Compound  Space group  Case  Functional  Remark  Result
rock-salt MgO  -  N–N defect pair (N_O–N_O), charge -1, spin 1/2, about D2h symmetry, nucleus: Mg with 1 N at 2.09 Å and 5 O at 2.12 to 2.14 Å, 2.09 Å from the atom with the most spin, mean of 4 alike  r2SCAN on HSE06 geometries  -  C_Q(²⁵Mg) -7.60 MHz; spin-up minus spin-down electron count in the atom's Voronoi cell -0.002 electrons
wurtzite InN  P63mc  Hf on In's site, charge +1, no free-carrier scattering, averaged over directions  r2SCAN + T-matrix and Boltzmann transport  this method missed its lab check on dopants that give free carriers; the defect's scattering is probably a little low  threshold defect concentration (10% decrease in lattice thermal conductivity κ_lat, 300 K) 3.9e+19 per cm³; threshold defect concentration (50% decrease in lattice thermal conductivity κ_lat, 300 K) 4.9e+20 per cm³
amorphous Al2O3 with 7.2 OH per nm²  -  band of the Al-O stretch of OH bonded to Al (one mode per cell) at the reacting site before the step O-H* + SiMe3(NMe2) → O-SiMe3* + HNMe2, 1.1 nm² cell  PBEsol  one small patch, and a learned potential made the glass  d_avg of the bonds involved in the stretching mode 1.726 Å
amorphous In-Zn oxide (In:Zn = 1:1)  -  In atom (bonded to 5 O; 3.43 Å from the defect) at an O vacancy with one H 2.3 Å away (charge -1; as H on metal; the missing O was bonded to 1 In and 3 Zn; the metals nearest to the vacant site are In at 1.5 Å, Zn at 1.7 Å, Zn at 1.9 Å, Zn at 2.4 Å and Zn at 3.4 Å)  LAK on r2SCAN geometries  such values missed their lab check, which had only other elements; a learned potential made the glass; it may ionize in a larger cell; metals trap two of the electrons, and in HSE06 such forms are almost never as stable as charge +1  quadrupole coupling constant C_Q of ¹¹⁵In 363 MHz